DFT results

| Formula | Space group | experiment | Functional | Result |
|---|---|---|---|---|
| As2HfRh2Ti | P-4m2, no. 115 | - | HSE06 | ρ 9.255 g/cm³; mean nearest-neighbour (NN) spacing 2.558 angstrom; average distance between Ti and its 4 nearest neighbours 2.534 angstrom; average distance between Hf and its 4 nearest neighbours 2.605 angstrom |
| Sr2PdH4 | I4/mmm | - | r2SCAN | ρ 4.522 g/cm³; mean nearest-neighbour (NN) spacing 2.092 angstrom; unit-cell parameter a 3.817 angstrom; cell length c 14.40 angstrom; ⟨d⟩ from the Sr site to its 8 NNs 2.576 angstrom |
| Pd3Pt | I4/mmm, no. 139 | - | r2SCAN | ρ 14.26 g/cm³; mean nearest-neighbour (NN) spacing 2.764 angstrom; unit-cell parameter a 3.921 angstrom; cell length c 7.791 angstrom; ⟨d⟩ from the Pd site to its 12 NNs 2.767 angstrom |
| NbTa2V3 | R-3m, no. 166 | - | r2SCAN | ρ 10.65 g/cm³; mean nearest-neighbour (NN) spacing 2.701 angstrom; unit-cell parameter a 5.126 angstrom; cell length c 12.49 angstrom; ⟨d⟩ from the Nb site to its 6 NNs 2.554 angstrom |
| HfTiMoZn | F-43m | - | r2SCAN | ρ 9.569 g/cm³; mean nearest-neighbour (NN) spacing 2.796 angstrom; unit-cell parameter a 6.456 angstrom; ⟨d⟩ from the Zn site to its 8 NNs 2.796 angstrom |
| MAX-phase niobium germanium carbide | - | density 7.7 g/cm³ (theoretical density from lattice parameters), a = 3.24, c = 12.82 Å | r2SCAN | ρ 7.816 g/cm³; mean nearest-neighbour (NN) spacing 2.338 angstrom; unit-cell parameter a 3.262 angstrom; cell length c 12.47 angstrom; ⟨d⟩ from the Ge site to its 12 NNs 2.989 angstrom |
| La2CoRhSi6 | Amm2 | - | r2SCAN | ρ 5.813 g/cm³; mean nearest-neighbour (NN) spacing 2.459 angstrom; unit-cell parameter a 5.971 angstrom; unit-cell edge length b 5.967 angstrom; cell length c 9.751 angstrom; average distance between Co and its 5 nearest neighbours 2.275 angstrom |
| Fe4Ni5 | I4/mmm, no. 139 | - | r2SCAN | ρ 8.533 g/cm³; mean nearest-neighbour (NN) spacing 2.464 angstrom; unit-cell parameter a 7.622 angstrom; cell length c 3.462 angstrom; ⟨d⟩ from the Ni site to its 12 NNs 2.495 angstrom |
| LaP2Sn | P4/mmm, no. 123 | - | r2SCAN | ρ 5.202 g/cm³; mean nearest-neighbour (NN) spacing 2.934 angstrom; average distance between Sn and its 6 nearest neighbours 2.944 angstrom; average distance between La and its 6 nearest neighbours 2.944 angstrom |
| CsAsSTe | R3m | - | r2SCAN | ρ 4.960 g/cm³; mean nearest-neighbour (NN) spacing 2.919 angstrom; unit-cell parameter a 4.104 angstrom; cell length c 25.31 angstrom; ⟨d⟩ from the As site to its 6 NNs 2.794 angstrom |
| RhRu5 | P-62m, no. 189 | - | r2SCAN | ρ 12.46 g/cm³; mean nearest-neighbour (NN) spacing 2.644 angstrom; unit-cell parameter a 4.682 angstrom; cell length c 4.271 angstrom; ⟨d⟩ from the Rh site to its 12 NNs 2.677 angstrom |
| Au2P2Zr | P-3m1, no. 164 | - | r2SCAN | ρ 9.863 g/cm³; mean nearest-neighbour (NN) spacing 2.500 angstrom; unit-cell parameter a 4.052 angstrom; cell length c 6.480 angstrom; ⟨d⟩ from the Au site to its 4 NNs 2.539 angstrom |
| Ag2SSnTe2 | P3m1, no. 156 | - | PBEsol | ρ 7.388 g/cm³; mean nearest-neighbour (NN) spacing 2.803 angstrom; unit-cell parameter a 4.031 angstrom; cell length c 9.931 angstrom; ⟨d⟩ from the Ag site to its 6 NNs 2.833 angstrom |
| BaCaF4 | I4_1/amd, no. 141 | - | HSE06 | ρ 4.210 g/cm³; mean nearest-neighbour (NN) spacing 2.472 angstrom; unit-cell parameter a 5.894 angstrom; cell length c 11.51 angstrom; ⟨d⟩ from the Ba site to its 8 NNs 2.631 angstrom |
| HfOTiZr | Immm, no. 71 | - | r2SCAN | ρ 8.628 g/cm³; mean nearest-neighbour (NN) spacing 2.187 angstrom; unit-cell parameter a 4.784 angstrom; unit-cell edge length b 6.183 angstrom; cell length c 8.682 angstrom; average distance between Ti and its 2 nearest neighbours 2.075 angstrom |
| AgAs2Ga3Se2 | P-4m2, no. 115 | - | r2SCAN | ρ 5.435 g/cm³; mean nearest-neighbour (NN) spacing 2.471 angstrom; unit-cell parameter a 3.995 angstrom; cell length c 11.96 angstrom; ⟨d⟩ from the Ga site to its 4 NNs 2.448 angstrom |
| MgAlPSe | R3m | - | r2SCAN | ρ 2.897 g/cm³; mean nearest-neighbour (NN) spacing 2.444 angstrom; unit-cell parameter a 3.983 angstrom; cell length c 20.18 angstrom; ⟨d⟩ from the Mg site to its 4 NNs 2.530 angstrom |
| Cl6FrRbTi | F-43m, no. 216 | - | r2SCAN | ρ 3.459 g/cm³; mean nearest-neighbour (NN) spacing 2.643 angstrom; unit-cell parameter a 10.30 angstrom; ⟨d⟩ from the Rb site to its 12 NNs 3.648 angstrom |
| Fe6InPb5 | Imm2, no. 44 | - | r2SCAN | ρ 10.18 g/cm³; mean nearest-neighbour (NN) spacing 2.732 angstrom; unit-cell parameter a 5.463 angstrom; unit-cell edge length b 9.395 angstrom; cell length c 9.444 angstrom; average distance between In and its 6 nearest neighbours 2.807 angstrom |
| CoCuRuTa | F-43m, no. 216 | - | r2SCAN | ρ 12.62 g/cm³; mean nearest-neighbour (NN) spacing 2.585 angstrom; unit-cell parameter a 5.971 angstrom; ⟨d⟩ from the Cu site to its 8 NNs 2.585 angstrom |
| CdCu2S4Ti | I-42m, no. 121 | - | HSE06 | ρ 4.222 g/cm³; mean nearest-neighbour (NN) spacing 2.325 angstrom; unit-cell parameter a 5.541 angstrom; cell length c 10.65 angstrom; ⟨d⟩ from the Cd site to its 4 NNs 2.541 angstrom |
| MoPtTi2 | Fm-3m, no. 225 | - | r2SCAN | ρ 10.49 g/cm³; mean nearest-neighbour (NN) spacing 2.709 angstrom; unit-cell parameter a 6.257 angstrom; ⟨d⟩ from the Ti site to its 8 NNs 2.709 angstrom |
| KNbO6Sc2 | C2/m, no. 12 | - | r2SCAN | ρ 4.204 g/cm³; mean nearest-neighbour (NN) spacing 2.034 angstrom; unit-cell parameter a 12.12 angstrom; unit-cell edge length b 5.358 angstrom; cell length c 8.103 angstrom; conventional-cell β 107.3 deg |
| Cd2InMgPd6Si2 | R3m, no. 160 | - | r2SCAN | ρ 8.933 g/cm³; mean nearest-neighbour (NN) spacing 2.573 angstrom; unit-cell parameter a 5.501 angstrom; cell length c 22.53 angstrom; average distance between Mg and its 16 nearest neighbours 3.087 angstrom; average distance between In and its 16 nearest neighbours 3.090 angstrom |